Computed values

[r2SCAN+D3(BJ)] Cd₆TeS₅ in Cm: reciprocal of the direction-averaged inverse hole effective mass = 0.473 m_0
[PBEsol] LiNbSO₆ in R3: reciprocal of the direction-averaged inverse hole effective mass = 2.693 m_0, polycrystalline shear modulus in the Voigt-Reuss-Hill approximation = 127.5 GPa, VRH-averaged elastic modulus E = 299.8 GPa, C11 = 302.2 GPa, C12 = 32.91 GPa, C13 = 99.51 GPa
[HSE06+D3(BJ)] In₂GaSe₃ in C2/m: reciprocal of the direction-averaged inverse hole effective mass = 0.385 m_0, ΔH_mix relative to GaSe (C2/m) and InSe (C2/m) = 4.541 meV/atom
[r2SCAN+SOC] Ca₄As₂HI in R-3m: reciprocal of the direction-averaged inverse hole effective mass = 0.796 m_0
[r2SCAN] Sc6YInO12 in R-3: reciprocal of the direction-averaged inverse hole effective mass = 2.320 m_0
[AM05] RbBiCl3F in Cm: reciprocal of the direction-averaged inverse hole effective mass = 1.995 m_0
[PBEsol] CaAg₂S₂ in I4/mmm: reciprocal of the direction-averaged inverse hole effective mass = 0.474 m_0
[r2SCAN] CsCdTlF4 in I4mm: reciprocal of the direction-averaged inverse hole effective mass = 2.007 m_0
[MS0] BaSrMgMoO₆ in F-43m (remark: doubtful): reciprocal of the direction-averaged inverse hole effective mass = 1.472 m_0
[PBEsol] NaLa₂InTe₄ in P2/m (remark: doubtful: the gap is so narrow that the bands may be inverted): reciprocal of the direction-averaged inverse hole effective mass = 0.251 m_0
[LDA] RbMgAsBr₃Cl₃ in P1 (remark: doubtful): reciprocal of the direction-averaged inverse hole effective mass = 2.983 m_0
[r2SCAN+D4] BaSrGa₄O₈ in F-43m: reciprocal of the direction-averaged inverse hole effective mass = 2.170 m_0, ω_max(Γ) of the simulation cell = 737.3 cm-1
[TASK] BaSrPCl in R3m (remark: doubtful): reciprocal of the direction-averaged inverse hole effective mass = 1.418 m_0
[TASK] LaLuO₃ in P-6m2 (remark: doubtful): reciprocal of the direction-averaged inverse hole effective mass = 1.857 m_0
[rVV10] Au₂BrI in P-42₁m: reciprocal of the direction-averaged inverse hole effective mass = 0.590 m_0, polycrystalline shear modulus in the Voigt-Reuss-Hill approximation = 7.17 GPa, VRH-averaged elastic modulus E = 19.30 GPa, C11 = 28.83 GPa, C12 = 16.05 GPa
[LDA] Cs₂KRbPt₂C₄ in Cm (remark: doubtful): reciprocal of the direction-averaged inverse hole effective mass = 0.393 m_0
[r2SCAN] Sn₂GeSi₅ in Pmm2 (remark: doubtful: the gap is so narrow that the bands may be inverted): reciprocal of the direction-averaged inverse hole effective mass = 0.154 m_0
[PBEsol] BePbZnCdS4 in I-4: reciprocal of the direction-averaged inverse hole effective mass = 0.511 m_0, ω_max(Γ) of the simulation cell = 512.1 cm-1
[r2SCAN] Ga₅P₄Sb in Imm2: reciprocal of the direction-averaged inverse hole effective mass = 0.279 m_0
[r2SCAN] SrCaMo₂O₈ in I-4: reciprocal of the direction-averaged inverse hole effective mass = 2.340 m_0, polycrystalline shear modulus in the Voigt-Reuss-Hill approximation = 37.80 GPa, VRH-averaged elastic modulus E = 97.72 GPa, ω_max(Γ) of the simulation cell = 896.9 cm-1, ΔH_mix relative to CaMoO₄ (I41/a) and SrMoO₄ (I41/a) = 7.853 meV/atom, Poisson's ratio (Hill) = 0.293
[r2SCAN+D3(BJ)-ATM] CuAu-ordered AgInSe₂ (remark: doubtful: the gap is so narrow that the bands may be inverted): reciprocal of the direction-averaged inverse hole effective mass = 0.104 m_0
[vdW-DF-C09] KSnH in P2₁/m: reciprocal of the direction-averaged inverse hole effective mass = 0.334 m_0, polycrystalline shear modulus in the Voigt-Reuss-Hill approximation = 10.38 GPa, VRH-averaged elastic modulus E = 26.01 GPa, Poisson's ratio (Hill) = 0.253, speed of sound (longitudinal, polycrystalline) = 3.071 km/s
[r2SCAN+rVV10] In₂Te₅(I) (remark: doubtful): reciprocal of the direction-averaged inverse hole effective mass = 0.374 m_0
[PBEsol] ScAlBi₂O₆ in Cm: reciprocal of the direction-averaged inverse hole effective mass = 3.066 m_0, ω_max(Γ) of the simulation cell = 591.8 cm-1
[rVV10] Hf₂ZrS₅Se in Cm: reciprocal of the direction-averaged inverse hole effective mass = 0.702 m_0
[PBEsol] BeCd₃Te₃S in Cm: reciprocal of the direction-averaged inverse hole effective mass = 0.221 m_0, polycrystalline shear modulus in the Voigt-Reuss-Hill approximation = 19.36 GPa, VRH-averaged elastic modulus E = 51.40 GPa, Poisson's ratio (Hill) = 0.328, speed of sound (longitudinal, polycrystalline) = 3.663 km/s
[PBEsol] HfZrN2O in I4mm (remark: doubtful): reciprocal of the direction-averaged inverse hole effective mass = 0.582 m_0
[WC] ScVO₄ in C2/m (remark: doubtful): reciprocal of the direction-averaged inverse hole effective mass = 2.928 m_0
[r2SCAN+D3(BJ)] PdO₂ in P-3m1: reciprocal of the direction-averaged inverse hole effective mass = 3.365 m_0
[r2SCAN] Sr2Cu2SSeF2 in P4mm (remark: doubtful): reciprocal of the direction-averaged inverse hole effective mass = 0.876 m_0
[rSCAN] Ti₂Pt₂GePb in R3m: reciprocal of the direction-averaged inverse hole effective mass = 0.657 m_0
[r2SCAN+D3(BJ)] P₄SeS in P-1: reciprocal of the direction-averaged inverse hole effective mass = 0.554 m_0, ω_max(Γ) of the simulation cell = 478.2 cm-1, ΔH_mix relative to P₂Se (P21/m) and P₂S (P21/m) = -1.742 meV/atom